Relaxed structures from a DFT study of the etch step (*O)3Si(OSi(CH3)3) + HF(g) + HF(g) → (*O)2SiF(OSi(CH3)3) + *OH + HF(g) (HF breaking the Si-O back bond, with a second HF as the proton's relay) on amorphous SiO2 with 2.1 OSiMe3 and 2.1 OH per nm²

They can include metastable forms, forms that only their symmetry keeps from distorting, and reference structures, such as a clean host or a free molecule. Many lattices were held, and may come from another functional. Learned potentials proposed many of the starting structures, and made any amorphous part.

A slab (9 C, 2 F, 38 H, 60 O and 32 Si atoms), relaxed in r2SCAN+rVV10 with the first 34 atoms held:
141
Lattice="12.0481 0 0 -0.1842 12.0409 0 0 0 27.5" pbc="T T F"
H 6.495 8.504 6
H 1.397 2.37 6.221
H 5.891 4.253 6.189
H 11.44 11.547 6.235
O 0.269 11.591 6.618
O 0.771 2.226 6.933
O 8.161 3.645 7.092
H 10.633 4.226 7.212
Si 6.606 3.958 7.436
Si 6.571 8.685 7.449
Si 0.771 0.764 7.654
O 7.192 10.182 7.743
H 2.94 4.14 7.884
Si 9.444 3.98 8.027
O 5.941 2.668 8.148
O 7.549 7.546 8.092
O 5.076 8.57 8.086
O 2.237 0.405 8.21
O 6.488 5.182 8.481
O 9.145 0.083 8.704
O 11.695 0.874 8.784
O 9.067 5.368 8.81
O 3.884 10.753 8.875
O 9.703 2.679 8.951
Si 7.654 6.183 8.968
Si 7.948 10.878 9
Si 3.326 0.06 9.347
Si 10.2 1.178 9.301
Si 4.285 9.267 9.312
O 8.806 9.659 9.647
O 2.968 8.441 9.835
O 6.863 11.426 10.101
O 5.329 9.28 10.562
O 2.308 11.819 10.685
Si 3.027 4.284 9.321
O 3.059 5.883 9.425
O 4.476 1.157 9.661
Si 5.366 2.509 9.66
O 4.386 3.735 10
O 1.81 3.573 10.124
O 7.346 6.411 10.543
Si 2.867 7.006 10.536
O 6.558 2.619 10.761
O 10.351 1.098 10.91
O 1.394 6.754 11.175
Si 9.175 9.492 11.222
O 10.644 10.063 11.51
Si 1.322 3.29 11.647
O 11.754 3.258 11.555
O 4.128 7.017 11.568
O 9.031 7.972 11.693
Si 7.082 11.507 11.708
O 9.059 3.187 11.76
Si 10.464 2.365 11.929
Si 4.986 8.372 11.908
Si 7.619 2.455 11.969
Si 7.714 7.063 11.976
Si 1.996 0.267 12.141
O 7.951 0.875 12.059
O 8.122 10.349 12.111
O 1.978 1.903 12.21
O 0.305 11.816 12.395
O 6.421 7.93 12.498
O 1.749 4.57 12.584
Si 1.159 6.093 12.636
O 5.814 11.38 12.709
Si 11.347 10.647 12.838
O 4.02 9.222 12.885
O 8.103 6.032 13.149
O 11.694 6.066 13.224
O 2.723 11.56 13.256
O 10.707 1.879 13.447
O 7.079 2.857 13.442
O 0.097 9.376 13.454
O 1.883 7.196 13.603
O 10.264 11.319 13.862
Si 3.35 10.231 13.958
Si 1.079 8.427 14.316
Si 5.872 11.392 14.364
Si 10.225 0.774 14.524
H 7.958 10.552 14.463
H 2.585 3.122 14.678
Si 8.384 6.467 14.716
O 8.666 1.099 14.83
Si 7.292 1.978 14.803
O 2.246 9.417 14.847
O 6.11 0.874 14.888
Si 11.46 6.142 14.853
O 8.381 8.076 14.861
O 7.099 10.473 14.899
O 4.518 10.738 14.942
H 7.571 8.59 14.974
O 9.897 6.03 15.126
O 0.067 7.626 15.353
H 1.301 2.201 15.481
H 3.237 5.974 15.491
C 2.128 2.899 15.645
H 7.158 4.822 15.629
O 0.227 5.003 15.601
O 7.294 5.784 15.677
O 11.058 0.863 15.889
O 7.198 3.016 16.022
H 10.508 9.709 16.045
H 1.368 11.364 16.108
H 2.882 2.389 16.255
Si 1.534 4.449 16.481
C 2.872 5.743 16.495
H 9.155 10.535 16.804
H 0.216 7.85 16.897
C 10.22 10.302 16.916
H 2.538 6.675 16.964
H 3.728 5.382 17.075
C 1.007 11.572 17.118
Si 11.221 11.854 17.152
H 9.918 2.932 17.305
H 1.719 0.419 17.478
H 7.871 0.469 17.625
H 9.321 4.571 17.619
Si 7.49 2.93 17.683
F 0.338 7.93 17.849
H 10.311 9.659 17.798
H 1.293 10.727 17.752
C 9.227 3.522 17.916
H 6.187 0.855 17.987
H 6.326 5.062 18.1
C 7.222 1.155 18.179
H 0.09 3.394 18.162
C 0.917 4.108 18.195
H 5.226 3.685 18.323
C 6.247 4.043 18.491
H 11.093 7.146 18.482
H 0.542 5.015 18.678
F 10.332 6.643 18.712
C 10.939 0.582 18.776
H 1.707 3.688 18.825
H 9.868 0.773 18.862
H 11.469 1.517 18.967
H 9.554 3.451 18.957
H 7.417 1.007 19.246
H 6.412 4.085 19.572
H 11.03 11.921 19.571

A slab (9 C, 2 F, 38 H, 60 O and 32 Si atoms), relaxed in r2SCAN+rVV10 with the first 34 atoms held:
141
Lattice="12.0481 0 0 -0.1842 12.0409 0 0 0 27.5" pbc="T T F"
H 6.495 8.504 6
H 1.397 2.37 6.221
H 5.891 4.253 6.189
H 11.44 11.547 6.235
O 0.269 11.591 6.618
O 0.771 2.226 6.933
O 8.161 3.645 7.092
H 10.633 4.226 7.212
Si 6.606 3.958 7.436
Si 6.571 8.685 7.449
Si 0.771 0.764 7.654
O 7.192 10.182 7.743
H 2.94 4.14 7.884
Si 9.444 3.98 8.027
O 5.941 2.668 8.148
O 7.549 7.546 8.092
O 5.076 8.57 8.086
O 2.237 0.405 8.21
O 6.488 5.182 8.481
O 9.145 0.083 8.704
O 11.695 0.874 8.784
O 9.067 5.368 8.81
O 3.884 10.753 8.875
O 9.703 2.679 8.951
Si 7.654 6.183 8.968
Si 7.948 10.878 9
Si 3.326 0.06 9.347
Si 10.2 1.178 9.301
Si 4.285 9.267 9.312
O 8.806 9.659 9.647
O 2.968 8.441 9.835
O 6.863 11.426 10.101
O 5.329 9.28 10.562
O 2.308 11.819 10.685
Si 3.007 4.29 9.328
O 2.99 5.885 9.468
O 4.472 1.163 9.662
Si 5.36 2.518 9.663
O 4.379 3.748 9.992
O 1.8 3.561 10.132
O 7.303 6.441 10.52
Si 2.836 7.021 10.576
O 6.543 2.624 10.78
O 10.355 1.097 10.908
Si 9.192 9.471 11.216
O 1.385 6.803 11.274
O 10.672 10.017 11.506
O 11.733 3.28 11.56
O 4.129 7.025 11.573
Si 1.302 3.311 11.658
O 9.012 7.955 11.696
Si 7.102 11.495 11.704
O 9.053 3.176 11.78
Si 10.463 2.361 11.933
Si 4.982 8.381 11.908
Si 7.612 2.447 11.982
Si 7.68 7.062 11.959
Si 2.016 0.279 12.144
O 7.953 0.868 12.057
O 8.163 10.354 12.108
O 1.947 1.911 12.211
O 0.351 11.761 12.415
O 6.417 7.956 12.51
O 1.723 4.586 12.598
Si 1.17 6.121 12.746
O 5.854 11.334 12.723
Si 11.384 10.594 12.833
O 4.007 9.252 12.858
O 8.005 5.947 13.061
O 2.792 11.627 13.26
O 10.742 1.839 13.434
O 11.766 6.232 13.437
O 0.127 9.312 13.446
O 7.086 2.816 13.472
O 2.021 7.2 13.66
Si 3.397 10.279 13.944
O 10.306 11.271 13.861
Si 1.186 8.438 14.289
H 7.982 10.386 14.318
Si 5.952 11.317 14.373
Si 10.276 0.732 14.513
H 2.967 3.019 14.546
Si 8.45 6.218 14.619
O 8.724 1.072 14.84
Si 7.336 1.921 14.816
O 9.887 5.52 14.839
O 2.277 9.493 14.836
O 6.186 0.791 14.916
O 8.643 7.819 14.865
O 7.186 10.383 14.869
O 4.58 10.698 14.949
Si 11.446 5.917 15.095
H 7.876 8.353 15.105
H 1.712 1.999 15.263
O 0.509 4.77 15.327
O 0.243 7.662 15.442
C 2.479 2.747 15.485
H 3.422 5.889 15.547
H 7.137 4.714 15.631
O 7.315 5.669 15.624
O 11.124 0.823 15.873
H 10.622 9.697 15.991
H 3.232 2.273 16.125
O 7.213 2.94 16.05
H 1.483 11.349 16.184
Si 1.731 4.233 16.312
H 0.294 7.922 16.394
C 2.986 5.595 16.506
F 11.104 6.143 16.771
H 9.269 10.448 16.816
C 10.344 10.247 16.894
H 2.55 6.487 16.969
Si 11.29 11.832 17.143
H 3.806 5.269 17.153
C 1.084 11.608 17.166
H 9.922 2.864 17.337
H 1.757 0.493 17.486
H 7.861 0.385 17.635
H 9.308 4.492 17.623
Si 7.492 2.846 17.705
H 0.175 3.087 17.827
H 11.774 7.033 17.782
H 10.489 9.583 17.752
C 9.227 3.449 17.946
H 1.378 10.816 17.863
H 6.185 0.779 18.019
C 1.017 3.769 17.967
F 0.273 7.782 18.046
H 6.319 4.975 18.111
C 7.224 1.071 18.202
H 5.225 3.596 18.332
C 6.243 3.958 18.507
H 0.649 4.639 18.518
H 1.762 3.266 18.593
C 10.944 0.53 18.765
H 9.868 0.705 18.819
H 11.454 1.468 18.993
H 9.556 3.386 18.987
H 7.431 0.916 19.266
H 6.398 4.004 19.59
H 11.017 11.859 19.557

A slab (9 C, 2 F, 38 H, 60 O and 32 Si atoms), relaxed in r2SCAN+rVV10 with the first 34 atoms held:
141
Lattice="12.0481 0 0 -0.1842 12.0409 0 0 0 27.5" pbc="T T F"
H 6.495 8.504 6
H 1.397 2.37 6.221
H 5.891 4.253 6.189
H 11.44 11.547 6.235
O 0.269 11.591 6.618
O 0.771 2.226 6.933
O 8.161 3.645 7.092
H 10.633 4.226 7.212
Si 6.606 3.958 7.436
Si 6.571 8.685 7.449
Si 0.771 0.764 7.654
O 7.192 10.182 7.743
H 2.94 4.14 7.884
Si 9.444 3.98 8.027
O 5.941 2.668 8.148
O 7.549 7.546 8.092
O 5.076 8.57 8.086
O 2.237 0.405 8.21
O 6.488 5.182 8.481
O 9.145 0.083 8.704
O 11.695 0.874 8.784
O 9.067 5.368 8.81
O 3.884 10.753 8.875
O 9.703 2.679 8.951
Si 7.654 6.183 8.968
Si 7.948 10.878 9
Si 3.326 0.06 9.347
Si 10.2 1.178 9.301
Si 4.285 9.267 9.312
O 8.806 9.659 9.647
O 2.968 8.441 9.835
O 6.863 11.426 10.101
O 5.329 9.28 10.562
O 2.308 11.819 10.685
Si 2.97 4.283 9.341
O 2.851 5.867 9.556
O 4.46 1.175 9.66
Si 5.347 2.53 9.66
O 4.366 3.768 9.977
O 1.786 3.505 10.136
O 7.251 6.484 10.493
Si 2.827 7.046 10.629
O 6.519 2.634 10.786
O 10.343 1.088 10.913
Si 9.22 9.447 11.216
O 1.424 6.953 11.446
O 11.682 3.293 11.54
O 4.16 7.01 11.57
O 10.72 9.915 11.575
Si 1.249 3.303 11.656
O 8.996 7.927 11.7
Si 7.12 11.463 11.71
O 9.019 3.158 11.805
Si 10.435 2.352 11.941
Si 7.632 7.081 11.934
Si 4.983 8.389 11.894
Si 7.57 2.44 12.002
O 7.904 0.862 12.086
O 8.213 10.355 12.082
Si 2.021 0.254 12.156
O 1.82 1.876 12.219
O 6.416 8.011 12.524
O 1.685 4.603 12.578
O 0.474 11.531 12.554
O 5.89 11.216 12.732
Si 1.023 6.106 12.773
O 3.951 9.245 12.774
O 7.827 5.885 12.977
Si 11.346 10.503 12.954
O 11.491 5.855 13.09
O 2.964 11.765 13.195
O 10.75 1.848 13.443
O 7.027 2.818 13.486
O 11.867 9.209 13.806
Si 3.425 10.342 13.829
O 10.247 11.318 13.828
O 1.502 7.086 14.007
Si 5.992 11.229 14.384
Si 10.234 0.745 14.516
H 2.629 2.785 14.573
Si 11.045 5.484 14.62
Si 8.167 5.977 14.562
Si 1.053 8.532 14.62
O 2.212 9.648 14.602
O 9.505 5.045 14.748
H 7.473 9.534 14.69
Si 7.277 1.902 14.819
O 8.442 7.569 14.847
O 6.192 0.715 14.889
O 8.716 1.169 14.869
O 4.594 10.608 14.901
O 7.268 10.441 14.962
H 1.353 1.73 15.209
O 0.021 4.459 15.263
F 11.09 6.877 15.412
C 2.082 2.5 15.475
O 6.974 5.496 15.515
H 3.037 5.582 15.542
H 9.122 7.804 15.488
H 6.868 4.534 15.647
O 11.071 0.762 15.894
H 10.516 9.655 15.891
O 7.042 2.878 16.076
H 2.807 2.052 16.165
O 0.808 8.39 16.241
Si 1.27 3.974 16.264
H 1.384 11.204 16.395
C 2.519 5.332 16.471
H 1.272 9.087 16.719
H 9.104 10.361 16.686
C 10.173 10.149 16.802
H 2.069 6.243 16.873
H 3.278 4.998 17.188
Si 11.101 11.727 17.154
C 0.894 11.486 17.332
H 0.024 7.463 17.356
H 7.599 0.27 17.578
H 9.572 2.909 17.624
H 10.297 9.45 17.637
H 1.542 0.382 17.658
Si 7.129 2.711 17.746
H 11.797 2.783 17.773
H 5.89 0.584 17.866
C 0.505 3.559 17.9
H 8.829 4.462 18.006
C 6.902 0.905 18.134
H 4.769 3.324 18.122
H 5.803 4.762 18.091
F 11.739 7.019 18.125
H 1.118 10.739 18.102
C 8.788 3.389 18.217
H 0.025 4.442 18.334
C 5.737 3.726 18.435
H 1.256 3.196 18.609
H 9.574 0.614 18.705
C 10.637 0.373 18.756
H 11.173 1.261 19.098
H 7.045 0.704 19.2
H 9.029 3.244 19.274
H 5.757 3.733 19.529
H 10.573 11.64 19.522

A slab (9 C, 2 F, 38 H, 60 O and 32 Si atoms), relaxed in r2SCAN+rVV10 with the first 34 atoms held:
141
Lattice="12.0481 0 0 -0.1842 12.0409 0 0 0 27.5" pbc="T T F"
H 6.495 8.504 6
H 1.397 2.37 6.221
H 5.891 4.253 6.189
H 11.44 11.547 6.235
O 0.269 11.591 6.618
O 0.771 2.226 6.933
O 8.161 3.645 7.092
H 10.633 4.226 7.212
Si 6.606 3.958 7.436
Si 6.571 8.685 7.449
Si 0.771 0.764 7.654
O 7.192 10.182 7.743
H 2.94 4.14 7.884
Si 9.444 3.98 8.027
O 5.941 2.668 8.148
O 7.549 7.546 8.092
O 5.076 8.57 8.086
O 2.237 0.405 8.21
O 6.488 5.182 8.481
O 9.145 0.083 8.704
O 11.695 0.874 8.784
O 9.067 5.368 8.81
O 3.884 10.753 8.875
O 9.703 2.679 8.951
Si 7.654 6.183 8.968
Si 7.948 10.878 9
Si 3.326 0.06 9.347
Si 10.2 1.178 9.301
Si 4.285 9.267 9.312
O 8.806 9.659 9.647
O 2.968 8.441 9.835
O 6.863 11.426 10.101
O 5.329 9.28 10.562
O 2.308 11.819 10.685
Si 3.015 4.296 9.33
O 3.019 5.894 9.448
O 4.475 1.162 9.661
Si 5.365 2.515 9.667
O 4.385 3.747 9.991
O 1.808 3.598 10.16
O 7.323 6.423 10.537
Si 2.851 7.016 10.568
O 6.541 2.62 10.798
O 10.338 1.089 10.908
Si 9.205 9.474 11.211
O 1.408 6.778 11.267
O 10.69 10.008 11.477
O 11.74 3.253 11.563
O 4.142 7.019 11.567
Si 1.308 3.315 11.681
O 9.005 7.963 11.719
Si 7.104 11.482 11.699
O 9.052 3.167 11.785
Si 10.462 2.345 11.939
Si 4.959 8.396 11.905
Si 7.612 2.438 12.003
Si 7.659 7.086 11.965
Si 2.013 0.289 12.142
O 7.936 0.856 12.079
O 8.181 10.359 12.1
O 1.979 1.923 12.222
O 0.325 11.82 12.374
O 6.407 7.999 12.496
O 1.698 4.58 12.649
Si 1.166 6.128 12.744
O 5.843 11.277 12.689
O 3.956 9.247 12.837
Si 11.408 10.608 12.796
O 7.934 6.048 13.169
O 11.703 6.167 13.327
O 2.768 11.622 13.267
O 10.726 1.827 13.44
O 0.229 9.367 13.358
O 7.116 2.8 13.507
O 1.955 7.195 13.699
O 10.297 11.25 13.819
Si 3.365 10.266 13.946
Si 5.947 11.251 14.333
Si 1.152 8.471 14.353
H 8.035 10.426 14.427
Si 10.289 0.699 14.511
Si 8.282 6.408 14.726
Si 7.341 1.865 14.837
O 9.736 7.117 14.772
O 7.162 10.274 14.818
O 6.207 0.72 14.862
O 8.74 1.044 14.871
Si 11.246 6.557 14.87
O 2.282 9.498 14.876
O 4.584 10.649 14.925
H 7.128 8.397 14.994
H 4.379 4.012 15.226
O 7.184 7.48 15.33
O 0.132 7.802 15.409
H 7.815 4.332 15.714
O 8.331 5.157 15.7
O 11.17 0.745 15.841
H 5.402 5.34 15.804
O 11.436 5.285 15.801
O 7.131 2.815 16.117
C 4.811 4.475 16.12
H 10.442 9.683 16.086
H 0.598 2.571 16.518
H 1.908 3.757 16.469
H 1.308 10.944 16.567
H 4.355 1.311 16.674
H 3.986 4.857 16.729
H 7.013 7.543 16.821
H 9.049 10.52 16.798
C 10.108 10.277 16.941
Si 5.827 3.268 17.107
C 1.055 3.405 17.058
Si 11.119 11.814 17.206
Si 11.876 4.779 17.327
C 0.877 11.454 17.432
C 4.838 1.758 17.546
H 1.624 0.338 17.589
H 9.838 3.413 17.608
H 1.512 6.563 17.722
F 6.965 7.594 17.797
H 10.167 9.623 17.818
H 5.456 0.989 18.02
H 1.442 3.024 18.009
C 10.336 4.203 18.179
C 0.615 6.199 18.233
H 4.054 2.037 18.258
H 7.127 4.978 18.321
H 9.646 5.043 18.278
H -0.086 7.032 18.329
H 8.473 7.485 18.289
H 1.037 10.811 18.303
H 9.615 1.041 18.513
F 9.394 7.384 18.49
C 6.587 4.067 18.592
C 10.646 0.711 18.666
H 11.252 1.594 18.882
H 7.289 3.394 19.093
H 10.547 3.819 19.182
H 0.907 5.89 19.242
H 5.812 4.344 19.314
H 10.662 0.067 19.552

A slab (9 C, 2 F, 38 H, 60 O and 32 Si atoms), relaxed in r2SCAN+rVV10 with the first 34 atoms held:
141
Lattice="12.0481 0 0 -0.1842 12.0409 0 0 0 27.5" pbc="T T F"
H 6.495 8.504 6
H 1.397 2.37 6.221
H 5.891 4.253 6.189
H 11.44 11.547 6.235
O 0.269 11.591 6.618
O 0.771 2.226 6.933
O 8.161 3.645 7.092
H 10.633 4.226 7.212
Si 6.606 3.958 7.436
Si 6.571 8.685 7.449
Si 0.771 0.764 7.654
O 7.192 10.182 7.743
H 2.94 4.14 7.884
Si 9.444 3.98 8.027
O 5.941 2.668 8.148
O 7.549 7.546 8.092
O 5.076 8.57 8.086
O 2.237 0.405 8.21
O 6.488 5.182 8.481
O 9.145 0.083 8.704
O 11.695 0.874 8.784
O 9.067 5.368 8.81
O 3.884 10.753 8.875
O 9.703 2.679 8.951
Si 7.654 6.183 8.968
Si 7.948 10.878 9
Si 3.326 0.06 9.347
Si 10.2 1.178 9.301
Si 4.285 9.267 9.312
O 8.806 9.659 9.647
O 2.968 8.441 9.835
O 6.863 11.426 10.101
O 5.329 9.28 10.562
O 2.308 11.819 10.685
Si 3.008 4.287 9.33
O 3.009 5.885 9.446
O 4.477 1.161 9.663
Si 5.369 2.517 9.674
O 4.379 3.744 9.992
O 1.798 3.582 10.155
O 7.314 6.428 10.534
Si 2.856 7.013 10.56
O 6.533 2.639 10.818
O 10.336 1.086 10.909
Si 9.208 9.475 11.209
O 1.414 6.785 11.264
O 10.703 9.982 11.467
O 11.735 3.242 11.588
O 4.148 7.014 11.558
Si 1.305 3.3 11.678
O 8.996 7.966 11.72
Si 7.102 11.48 11.699
O 9.049 3.156 11.823
Si 4.951 8.397 11.903
Si 10.456 2.329 11.958
Si 7.597 2.441 12.037
Si 7.646 7.095 11.96
Si 2.018 0.278 12.146
O 7.917 0.86 12.068
O 8.197 10.372 12.099
O 1.973 1.912 12.227
O 0.337 11.789 12.375
O 6.399 8.01 12.499
O 1.712 4.572 12.633
Si 1.184 6.118 12.73
O 5.842 11.251 12.685
O 3.931 9.235 12.829
Si 11.43 10.568 12.788
O 7.914 6.057 13.164
O 11.718 6.157 13.306
O 0.245 9.318 13.339
O 2.773 11.616 13.274
O 10.737 1.784 13.451
O 7.109 2.783 13.548
O 1.979 7.166 13.704
O 10.329 11.194 13.824
Si 3.359 10.255 13.95
Si 1.172 8.444 14.35
Si 5.937 11.243 14.331
H 8.024 10.436 14.411
Si 10.266 0.641 14.494
Si 8.286 6.432 14.703
O 9.749 7.126 14.738
O 6.169 0.711 14.849
O 8.701 0.925 14.782
Si 11.248 6.546 14.84
O 7.16 10.266 14.814
Si 7.346 1.827 14.866
O 2.274 9.491 14.887
O 4.585 10.614 14.925
H 7.142 8.432 14.985
H 2.005 3.842 15.241
O 7.213 7.517 15.332
O 0.155 7.759 15.404
H 0.799 2.563 15.485
H 4.67 4.051 15.457
O 8.228 5.1 15.589
O 11.355 5.265 15.78
O 11.071 0.7 15.877
C 1.392 3.332 15.99
H 10.824 9.637 16.106
O 7.263 2.612 16.242
H 5.595 5.365 16.2
C 5.043 4.446 16.409
H 8.797 5.096 16.373
H 9.178 10.099 16.572
H 2.076 2.824 16.679
H 7.168 7.615 16.811
Si 0.3 4.53 16.902
C 10.229 10.115 16.885
H 4.506 1.304 16.964
H 4.17 4.707 17.017
H 2.026 6.311 17.081
Si 6.095 3.186 17.285
Si 10.768 11.849 17.294
H 1.142 11.379 17.411
H 10.509 3.035 17.515
H 8.777 0.861 17.806
C 5.038 1.743 17.813
C 1.316 5.829 17.76
F 7.262 7.638 17.793
H 10.3 9.483 17.778
F 9.424 6.423 17.862
H 8.622 6.937 17.954
C 0.417 11.903 18.043
C 11.2 3.673 18.075
H 0.945 0.894 18.157
H 0.677 6.608 18.186
H 5.641 0.952 18.271
C 9.636 0.529 18.4
H 7.618 4.753 18.47
H 4.294 2.059 18.551
H 10.61 4.395 18.646
H 1.891 5.382 18.579
C 7.002 3.893 18.742
H 11.742 3.039 18.783
H 9.973 1.374 19.001
H 0.433 11.431 19.03
H 9.096 11.789 19.081
H 7.657 3.138 19.188
H 6.3 4.224 19.514

A slab (9 C, 2 F, 38 H, 60 O and 32 Si atoms), relaxed in r2SCAN+rVV10 with the first 34 atoms held:
141
Lattice="12.0481 0 0 -0.1842 12.0409 0 0 0 27.5" pbc="T T F"
H 6.495 8.504 6
H 1.397 2.37 6.221
H 5.891 4.253 6.189
H 11.44 11.547 6.235
O 0.269 11.591 6.618
O 0.771 2.226 6.933
O 8.161 3.645 7.092
H 10.633 4.226 7.212
Si 6.606 3.958 7.436
Si 6.571 8.685 7.449
Si 0.771 0.764 7.654
O 7.192 10.182 7.743
H 2.94 4.14 7.884
Si 9.444 3.98 8.027
O 5.941 2.668 8.148
O 7.549 7.546 8.092
O 5.076 8.57 8.086
O 2.237 0.405 8.21
O 6.488 5.182 8.481
O 9.145 0.083 8.704
O 11.695 0.874 8.784
O 9.067 5.368 8.81
O 3.884 10.753 8.875
O 9.703 2.679 8.951
Si 7.654 6.183 8.968
Si 7.948 10.878 9
Si 3.326 0.06 9.347
Si 10.2 1.178 9.301
Si 4.285 9.267 9.312
O 8.806 9.659 9.647
O 2.968 8.441 9.835
O 6.863 11.426 10.101
O 5.329 9.28 10.562
O 2.308 11.819 10.685
Si 3.008 4.286 9.33
O 3.012 5.885 9.445
O 4.478 1.161 9.663
Si 5.369 2.517 9.674
O 4.379 3.743 9.993
O 1.798 3.582 10.154
O 7.313 6.428 10.534
Si 2.857 7.013 10.559
O 6.533 2.638 10.819
O 10.335 1.085 10.909
Si 9.207 9.474 11.21
O 1.414 6.784 11.261
O 10.702 9.984 11.468
O 11.736 3.24 11.59
O 4.148 7.014 11.559
Si 1.305 3.3 11.678
O 8.996 7.965 11.72
Si 7.103 11.48 11.699
O 9.05 3.155 11.825
Si 4.95 8.397 11.903
Si 10.457 2.327 11.959
Si 7.597 2.44 12.038
Si 7.645 7.096 11.96
Si 2.017 0.279 12.146
O 7.918 0.859 12.071
O 8.197 10.372 12.099
O 1.974 1.912 12.228
O 0.336 11.79 12.376
O 6.399 8.011 12.499
O 1.711 4.573 12.632
Si 1.183 6.119 12.727
O 5.842 11.25 12.685
O 3.93 9.236 12.828
Si 11.429 10.568 12.789
O 7.91 6.057 13.164
O 11.716 6.159 13.301
O 0.245 9.318 13.339
O 2.772 11.616 13.274
O 10.736 1.783 13.453
O 7.114 2.784 13.55
O 1.978 7.165 13.703
O 10.331 11.193 13.828
Si 3.358 10.255 13.949
Si 1.172 8.443 14.349
Si 5.937 11.243 14.332
H 8.026 10.443 14.43
Si 10.268 0.64 14.498
Si 8.284 6.431 14.703
O 9.746 7.126 14.737
O 6.17 0.711 14.849
O 8.703 0.924 14.789
Si 11.246 6.547 14.836
O 7.157 10.265 14.818
Si 7.347 1.826 14.867
O 2.274 9.49 14.886
O 4.584 10.614 14.924
H 7.135 8.426 14.984
H 1.999 3.821 15.206
O 7.209 7.514 15.334
H 0.761 2.57 15.425
H 4.643 3.962 15.358
O 0.155 7.758 15.402
O 8.23 5.1 15.593
O 11.354 5.263 15.772
O 11.075 0.698 15.88
C 1.373 3.312 15.945
H 5.556 5.321 16.03
H 10.841 9.633 16.125
O 7.258 2.611 16.244
C 5.007 4.413 16.288
H 8.818 5.091 16.361
H 2.044 2.772 16.622
H 9.187 10.09 16.569
H 7.194 7.62 16.815
Si 0.306 4.516 16.878
H 4.129 4.703 16.875
C 10.234 10.114 16.894
H 4.493 1.304 16.971
H 2.031 6.299 17.044
Si 6.061 3.21 17.24
Si 10.762 11.852 17.301
H 10.5 3.045 17.513
H 1.132 11.373 17.451
C 1.341 5.803 17.733
H 8.761 0.851 17.793
C 5.018 1.773 17.809
F 9.471 6.428 17.848
F 7.309 7.651 17.794
H 10.297 9.49 17.792
H 8.673 6.947 17.944
C 11.215 3.664 18.065
C 0.402 11.904 18.071
H 0.935 0.893 18.188
H 0.709 6.573 18.186
H 5.628 1.003 18.291
C 9.621 0.535 18.393
H 7.545 4.837 18.394
H 4.267 2.104 18.534
H 1.938 5.346 18.529
C 6.919 3.992 18.688
H 10.651 4.39 18.656
H 11.76 3.012 18.753
H 9.949 1.392 18.982
H 0.399 11.434 19.059
H 9.086 11.803 19.086
H 7.554 3.262 19.199
H 6.188 4.363 19.413

A slab (9 C, 2 F, 38 H, 60 O and 32 Si atoms), relaxed in r2SCAN+rVV10 with the first 34 atoms held:
141
Lattice="12.0481 0 0 -0.1842 12.0409 0 0 0 27.5" pbc="T T F"
H 6.495 8.504 6
H 1.397 2.37 6.221
H 5.891 4.253 6.189
H 11.44 11.547 6.235
O 0.269 11.591 6.618
O 0.771 2.226 6.933
O 8.161 3.645 7.092
H 10.633 4.226 7.212
Si 6.606 3.958 7.436
Si 6.571 8.685 7.449
Si 0.771 0.764 7.654
O 7.192 10.182 7.743
H 2.94 4.14 7.884
Si 9.444 3.98 8.027
O 5.941 2.668 8.148
O 7.549 7.546 8.092
O 5.076 8.57 8.086
O 2.237 0.405 8.21
O 6.488 5.182 8.481
O 9.145 0.083 8.704
O 11.695 0.874 8.784
O 9.067 5.368 8.81
O 3.884 10.753 8.875
O 9.703 2.679 8.951
Si 7.654 6.183 8.968
Si 7.948 10.878 9
Si 3.326 0.06 9.347
Si 10.2 1.178 9.301
Si 4.285 9.267 9.312
O 8.806 9.659 9.647
O 2.968 8.441 9.835
O 6.863 11.426 10.101
O 5.329 9.28 10.562
O 2.308 11.819 10.685
Si 3.029 4.285 9.321
O 3.063 5.884 9.424
O 4.476 1.157 9.66
Si 5.367 2.508 9.661
O 4.387 3.735 10.001
O 1.811 3.575 10.125
O 7.346 6.412 10.542
Si 2.867 7.005 10.536
O 6.559 2.618 10.761
O 10.351 1.098 10.909
O 1.394 6.748 11.172
Si 9.175 9.492 11.222
O 10.643 10.065 11.506
Si 1.323 3.29 11.648
O 11.755 3.256 11.557
O 4.127 7.018 11.569
O 9.032 7.971 11.693
Si 7.082 11.506 11.708
O 9.06 3.186 11.761
Si 10.464 2.364 11.93
Si 4.986 8.373 11.908
Si 7.62 2.454 11.97
Si 7.714 7.064 11.976
Si 1.995 0.267 12.141
O 7.954 0.874 12.058
O 8.122 10.347 12.11
O 1.979 1.903 12.21
O 0.304 11.818 12.392
O 6.421 7.931 12.497
O 1.749 4.568 12.588
Si 1.157 6.091 12.635
O 5.814 11.381 12.71
Si 11.347 10.647 12.834
O 4.02 9.224 12.884
O 8.101 6.032 13.149
O 11.693 6.064 13.224
O 2.721 11.56 13.257
O 10.707 1.878 13.448
O 7.079 2.854 13.442
O 0.101 9.377 13.445
O 1.881 7.197 13.599
O 10.264 11.316 13.861
Si 3.35 10.231 13.958
Si 1.078 8.428 14.313
Si 5.872 11.393 14.365
Si 10.226 0.77 14.524
H 7.961 10.556 14.476
H 2.515 3.06 14.701
Si 8.38 6.468 14.716
O 8.665 1.095 14.828
Si 7.294 1.977 14.805
O 2.247 9.415 14.846
O 6.111 0.875 14.89
Si 11.457 6.144 14.853
O 8.372 8.076 14.86
O 7.096 10.471 14.901
O 4.517 10.738 14.942
H 7.561 8.59 14.973
O 9.895 6.036 15.127
O 0.063 7.631 15.348
H 3.276 5.887 15.414
H 1.244 2.18 15.57
H 7.159 4.819 15.632
O 0.22 5.007 15.608
C 2.083 2.874 15.688
O 7.293 5.781 15.679
O 11.056 0.855 15.89
O 7.203 3.016 16.023
H 10.436 9.719 16.068
H 1.335 11.326 16.105
H 2.849 2.376 16.292
C 2.893 5.729 16.426
Si 1.533 4.46 16.483
H 2.571 6.695 16.828
H 0.191 7.853 16.889
C 10.173 10.314 16.947
H 9.108 10.559 16.857
H 3.735 5.395 17.043
C 0.98 11.516 17.121
Si 11.202 11.849 17.161
H 9.916 2.968 17.32
H 1.721 0.335 17.505
H 7.858 0.477 17.648
H 9.298 4.598 17.645
Si 7.483 2.942 17.688
H 1.239 10.645 17.731
F 0.306 7.932 17.844
H 10.275 9.667 17.824
C 9.215 3.545 17.932
H 6.174 0.873 18.003
H 6.326 5.077 18.11
C 7.211 1.17 18.195
H 0.079 3.542 18.248
C 0.95 4.202 18.225
H 5.212 3.705 18.289
C 6.231 4.053 18.483
H 11.071 7.15 18.503
H 0.651 5.147 18.687
C 10.95 0.617 18.774
H 1.736 3.758 18.844
F 10.313 6.655 18.754
H 9.884 0.831 18.871
H 11.5 1.547 18.933
H 9.537 3.469 18.974
H 7.403 1.03 19.263
H 6.375 4.079 19.567
H 11.041 11.972 19.583
